{"compound": "rhombohedral GeTe", "system": "Au_Ge, 1 in 16", "method": "r2SCAN+rVV10", "remark": "doubtful: it includes the strain energy of another functional's geometry", "substitution energy E_sub [eV]": 0.54}
{"compound": "FeVO4", "space_group": "I-4m2", "system": "Sn substituting for V, 1 in 4", "method": "DFT (PBEsol)", "substitution energy E_sub [eV]": 5.55}
{"compound": "ordered InP0.5As0.5", "space_group": "P3m1, no. 156", "system": "Te_P (site 3 of 4), 1 in 12", "method": "SevenNet-l3i5 (machine-learned potential)", "substitution energy E_sub [eV]": -0.15}
{"compound": "IrIn6Se2S", "space_group": "P1", "system": "Te substituting for Se (5-fold site), 1 in 6", "method": "HSE06 hybrid DFT", "remark": "doubtful: it includes the strain energy of another functional's geometry", "substitution energy E_sub [eV]": 0.36}
{"compound": "PdS", "space_group": "P-3m1", "system": "As substituting for S, under +2% of biaxial strain in the (0001) plane, 1 in 18", "method": "PET-MAD-S 1.6 (machine-learned potential)", "substitution energy E_sub [eV]": -0.26}
{"compound": "Ta2CuAl5", "space_group": "P4/mmm, no. 123", "system": "Au_Cu, 1 in 4", "method": "r2SCAN+rVV10", "substitution energy E_sub [eV]": 0.24}
{"compound": "beta-Ga2Se3", "space_group": "Cc", "system": "Mo substituting for Ga (site 1 of 2), 1 in 12", "method": "r2SCAN meta-GGA", "substitution energy E_sub [eV]": 2.38}
{"compound": "SrCuCrAs2", "space_group": "I-4m2, no. 119", "system": "Ca_Sr, 1 in 5", "method": "r2SCAN meta-GGA", "substitution energy E_sub [eV]": 0.40}
{"compound": "Mg2YBiO6", "space_group": "R3, no. 146", "system": "Sb_Bi, 1 in 4", "method": "r2SCAN+rVV10", "remark": "doubtful: it includes the strain energy of another functional's geometry", "substitution energy E_sub [eV]": -2.44}
{"compound": "Sc4Al3N7", "space_group": "C2/m", "system": "Ge substituting for Al (site 1 of 2), 1 in 9", "method": "HSE06 hybrid DFT", "remark": "doubtful: it includes the strain energy of another functional's geometry", "substitution energy E_sub [eV]": 4.01}
{"compound": "Sc3GaAl4N8", "space_group": "Cm, no. 8", "system": "Sr_Sc (site 1 of 3), 1 in 6", "method": "DFT (PBEsol)", "substitution energy E_sub [eV]": 4.86}
{"compound": "Sc4RhPd2Ga", "space_group": "R-3m, no. 166", "system": "Ag_Pd, 1 in 8", "method": "r2SCAN+SOC", "substitution energy E_sub [eV]": 1.24}